Compound	Symmetry	Case	Functional	Remark	Result	measured
Zr2N2O	I4/mmm	at 4.5 GPa	PET-MAD-S 1.6 (machine-learned potential)	-	wavenumber of the lowest-lying optical phonon at the Brillouin zone centre (negative if imaginary) 135.0 cm⁻¹	-
rhombohedral KNbO3	R3m	-2.4% uniaxial strain along [11-20]	PET-OMAD-S (machine-learned potential)	-	wavenumber of the lowest-lying optical phonon at the Brillouin zone centre (negative if imaginary) -33.84 cm⁻¹	-
LiCdAuSn	F-43m	-	PBEsol	-	wavenumber of the lowest-lying optical phonon at the Brillouin zone centre (negative if imaginary) 89.36 cm⁻¹	-
GaIn₃Te₄	I422	-	PET-OMAD-S (machine-learned potential)	-	wavenumber of the lowest-lying optical phonon at the Brillouin zone centre (negative if imaginary) -38.40 cm⁻¹	-
Al₃Ga₂P₅	C2	lattice parameters set to Ga₂Al₃As₅ values	PBEsol	-	wavenumber of the lowest-lying optical phonon at the Brillouin zone centre (negative if imaginary) 116.0 cm⁻¹; orientationally averaged electronic relative permittivity εr,∞ 9.783; orientationally averaged refractive index in the long-wavelength limit 3.128	-
epsilon-InSe	P-6m2	-	LDA	-	wavenumber of the lowest-lying optical phonon at the Brillouin zone centre (negative if imaginary) 18.04 cm⁻¹	-
h-magnesium monoxide	-	-2.4% (11-20) biaxial strain	PBE	-	wavenumber of the lowest-lying optical phonon at the Brillouin zone centre (negative if imaginary) 286.2 cm⁻¹; orientationally averaged electronic relative permittivity εr,∞ 2.958; orientationally averaged refractive index in the long-wavelength limit 1.720	unstrained MgO (Fm-3m): refractive index = 1.7366 (at 589 nm, isotropic); unstrained MgO (phase not stated): electronic permittivity = 2.95 (square of refractive index, labelled sodium D line)
HfPdRuSi₂	I-4m2	-	PET-OMat-S (machine-learned potential)	-	wavenumber of the lowest-lying optical phonon at the Brillouin zone centre (negative if imaginary) 78.61 cm⁻¹	-
MoSi2-type Al₂Os	-	+0.8% (001) biaxial strain	PBEsol	-	wavenumber of the lowest-lying optical phonon at the Brillouin zone centre (negative if imaginary) 244.1 cm⁻¹	-
dicobalt phosphide	Fm-3m	lattice parameters set to Rh₂P values	MACE-MPA-0 (machine-learned potential)	-	wavenumber of the lowest-lying optical phonon at the Brillouin zone centre (negative if imaginary) 172.1 cm⁻¹	-
Al₃CoRu₂	Pmmm	-	PET-OMat-S (machine-learned potential)	-	wavenumber of the lowest-lying optical phonon at the Brillouin zone centre (negative if imaginary) 80.21 cm⁻¹	-
niobium monophosphide	I4₁md	at 5 GPa	optB88-vdW	-	wavenumber of the lowest-lying optical phonon at the Brillouin zone centre (negative if imaginary) 178.5 cm⁻¹	-
Ag₂Y	I4/mmm	-	PET-OMAD-S (machine-learned potential)	-	wavenumber of the lowest-lying optical phonon at the Brillouin zone centre (negative if imaginary) 109.8 cm⁻¹	-
As₂OSr₄	I4/mmm	-	PBEsol	-	wavenumber of the lowest-lying optical phonon at the Brillouin zone centre (negative if imaginary) 27.81 cm⁻¹	-
CSnTi₂ MAX phase	P6₃/mmc	+1.6% (0001) biaxial strain	WC	-	wavenumber of the lowest-lying optical phonon at the Brillouin zone centre (negative if imaginary) 70.26 cm⁻¹	-
As₂GaIn₂P	Cm	-2% (001) biaxial strain	SevenNet-l3i5 (machine-learned potential)	-	wavenumber of the lowest-lying optical phonon at the Brillouin zone centre (negative if imaginary) 67.54 cm⁻¹	-
wurtzite cadmium monosulfide	P6₃mc	-	LDA	-	wavenumber of the lowest-lying optical phonon at the Brillouin zone centre (negative if imaginary) 40.91 cm⁻¹	-
C₃Hf₄N	Cmmm	-	PET-OMAD-S (machine-learned potential)	-	wavenumber of the lowest-lying optical phonon at the Brillouin zone centre (negative if imaginary) 118.4 cm⁻¹	-
TiW	Cmmm	-	LDA	-	wavenumber of the lowest-lying optical phonon at the Brillouin zone centre (negative if imaginary) 163.5 cm⁻¹	-
Cd₂SSe	P3m1	-4.5% biaxial strain parallel to (0001), zero out-of-plane strain	MACE-MPA-0 (machine-learned potential)	-	wavenumber of the lowest-lying optical phonon at the Brillouin zone centre (negative if imaginary) 25.81 cm⁻¹	-
CuPt	P4/mmm	-	PET-OMat-S (machine-learned potential)	-	wavenumber of the lowest-lying optical phonon at the Brillouin zone centre (negative if imaginary) 155.7 cm⁻¹	-
Ca₂IrO₆Sr	Fm-3m	-	MACE-MPA-0 (machine-learned potential)	-	wavenumber of the lowest-lying optical phonon at the Brillouin zone centre (negative if imaginary) -233.8 cm⁻¹	-
AlInSb₂	P3m1	-	PBE	-	wavenumber of the lowest-lying optical phonon at the Brillouin zone centre (negative if imaginary) 38.07 cm⁻¹	-
PbTe₂Zn	P-4m2	-	PBEsol+U	-	wavenumber of the lowest-lying optical phonon at the Brillouin zone centre (negative if imaginary) 33.69 cm⁻¹; orientationally averaged electronic relative permittivity εr,∞ 10.67; orientationally averaged refractive index in the long-wavelength limit 3.267	-
CuAu-ordered AlAs₂Ga	P-4m2	uniaxial strain ε = +2% along [001]	LDA	-	wavenumber of the lowest-lying optical phonon at the Brillouin zone centre (negative if imaginary) 85.56 cm⁻¹	-
HfSe₈Zr₃	P-3m1	+0.8% (0001) biaxial strain	GFN1-xTB (tight binding)	doubtful: it relaxed to a cell whose proportions differ from the given one's by over 8%	wavenumber of the lowest-lying optical phonon at the Brillouin zone centre (negative if imaginary) 37.03 cm⁻¹	-
argutite (germanium(IV) oxide)	-	uniaxial strain ε = +1% along [001]	PBEsol	-	wavenumber of the lowest-lying optical phonon at the Brillouin zone centre (negative if imaginary) 151.2 cm⁻¹	-
Pb2GeSiO8	I-4	-	SevenNet-l3i5 (machine-learned potential)	-	wavenumber of the lowest-lying optical phonon at the Brillouin zone centre (negative if imaginary) 64.19 cm⁻¹	-
BaHfO₆PbSr	Pmm2	-	MACE-MPA-0 (machine-learned potential)	-	wavenumber of the lowest-lying optical phonon at the Brillouin zone centre (negative if imaginary) -95.21 cm⁻¹	-
O₄VW	I-4m2	-	PET-OMat-S (machine-learned potential)	-	wavenumber of the lowest-lying optical phonon at the Brillouin zone centre (negative if imaginary) 159.2 cm⁻¹	-
H₂InKO₂	C2	-	PBEsol	-	wavenumber of the lowest-lying optical phonon at the Brillouin zone centre (negative if imaginary) -49.08 cm⁻¹	-
AlGaNP	P3m1	uniaxial strain ε = -3% along [11-20]	MACE-MPA-0+D3(BJ) (machine-learned potential)	-	wavenumber of the lowest-lying optical phonon at the Brillouin zone centre (negative if imaginary) 114.6 cm⁻¹	-